acid dissociation [TeO(OH)2(H2O)] ⇌ [TeO2(OH)]⁻ + H2O + H⁺ in aqueous solution by ωB97M-V/C-PCM//B3LYP-D4 with no outer waters and a literature proton hydration energy (remark: the same calculation in ωB97M-V/SMD missed its lab check) → pKa at 25 °C 8.5